Computed values

amorphous SiO$_2$ surface with an OH density of 4.1 nm⁻², reaction O-H* + Sn(NMe2)4 → O-Sn(NMe2)3* + HNMe2 (first ligand exchange), surface supercell of 1.45 nm² / HSE06-D3(BJ)//r²SCAN+rVV10 (remark: not checked against measurements; one patch of a glass that a learned potential made) / adsorption energy before reaction (negative if bound): -1.67 eV / reaction energy (from the separated reactants to the separated products): -1.62 eV / reaction energy (from the separated reactants to the separated products, at the best site found): -1.71 eV / reaction energy (from the separated reactants to the adsorbed products, before desorption): -1.96 eV / desorption energy of the gaseous product: 0.34 eV
Ge(111) surface with H termination, reaction GeH3(g) + H* → GeH4(g) (abstraction by a radical) at a surface Ge atom, surface supercell of 1.25 nm² / RPBE//r²SCAN+rVV10 (remark: not checked against measurements) / adsorption energy before reaction (negative if bound): 0.11 eV / reaction energy (from the separated reactants to the separated products): -0.66 eV / reaction energy (from the separated reactants to the adsorbed products, before desorption): -0.57 eV / desorption energy of the gaseous product: -0.09 eV
aminated monoclinic HfO$_2$(001), with 3.8 bridging NH$_2$ and 3.8 bridging OH per nm², etch step *Hf + *OH + HF(g) → *Hf-F + H2O(g) (HF turning OH into H2O), cell area 1.06 nm² / HSE06-D3(BJ)//r²SCAN+rVV10 (remark: not checked against measurements; the surface is metastable, as it has a lower form) / adsorption energy before reaction (negative if bound): -0.41 eV
fivefold site on the (01-12) surface of GaF$_3$, ligand transfer F* + AlCl(CH3)2 → Cl* + AlF(CH3)2, which hands Cl to a top Ga atom (originally bonded to 5 F), cell area 2.01 nm² / ωB97M-V//r²SCAN+rVV10 (remark: not checked against measurements) / adsorption energy before reaction (negative if bound): -2.27 eV
Si(100)-(2×1), with one H on each dimer atom, etch step (*Si)2(*SiH)SiH + HBr(g) → (*Si)2(*SiH)SiBr + H2(g) (HBr replacing H), 1.18 nm² cell / ωB97M-V//r²SCAN+rVV10 (remark: not checked against measurements) / adsorption energy before reaction (negative if bound): -0.18 eV / reaction energy (from the separated reactants to the separated products): -0.88 eV / reaction energy (from the separated reactants to the adsorbed products, before desorption): -0.93 eV / desorption energy of the gaseous product: 0.06 eV
H-covered Si$_{0.5}$Ge$_{0.5}$(001)-(2×1) under −2.0% epitaxial strain, commensurate with Si, reaction Si3H8(g) + H* → SiH3* + Si2H6(g) (exchange with a surface group; the molecule's Si atom gives one of its own H atoms to the leaving group, and takes the surface's) at a surface Si atom, surface supercell of 2.36 nm² / ωB97M-V//r²SCAN+rVV10 (remark: not checked against measurements; one random arrangement of the alloy) / adsorption energy before reaction (negative if bound): -0.62 eV / reaction energy (from the separated reactants to the separated products): -0.27 eV / reaction energy (from the separated reactants to the adsorbed products, before desorption): -0.55 eV / desorption energy of the gaseous product: 0.28 eV
hydroxylated α-Al2O3(0001), with 15.3 bridging OH per nm², reaction O-H* + SiMe2(NMe2)2 → O-SiMe2(NMe2)* + HNMe2 (first ligand exchange), 1.37 nm² cell / rev-vdW-DF2//r²SCAN+rVV10 (remark: not checked against measurements) / adsorption energy before reaction (negative if bound): -0.73 eV / reaction energy (from the separated reactants to the separated products): -0.84 eV / reaction energy (from the separated reactants to the adsorbed products, before desorption): -1.28 eV / desorption energy of the gaseous product: 0.44 eV
H-covered GaN(0001) with a 2×2 N-adatom reconstruction, reaction SiH4(g) + H* → SiH3* + H2(g) (exchange with a surface group; the molecule's Si atom gives one of its own H atoms to the leaving group, and takes the surface's) at a surface N adatom, surface supercell of 1.05 nm² / RPBE//r²SCAN+rVV10 (remark: not checked against measurements) / adsorption energy before reaction (negative if bound): 0.17 eV / reaction energy (from the separated reactants to the separated products): -0.20 eV
otherwise hydrogen-terminated 4H-SiC(000-1) surface with steps one bilayer high, reaction BH3(g) → BH2* + H* (dissociative adsorption; BH2 goes to the C atom and H to the Si atom) at an atom of a step's edge and a top atom bonded to it (bare Si and bare C), surface supercell of 2.62 nm² / ωB97M-V//r²SCAN+rVV10 (remark: not checked against measurements) / adsorption energy before reaction (negative if bound): -2.03 eV / reaction energy (from the separated reactants to the product): -3.42 eV
bare Ru(0001), reaction BH3 → BH2* + H* (dissociative adsorption), 1.01 nm² cell / rev-vdW-DF2//r²SCAN+rVV10 (remark: not checked against measurements) / adsorption energy before reaction (negative if bound): -2.95 eV / reaction energy (from the separated reactants to the product): -2.85 eV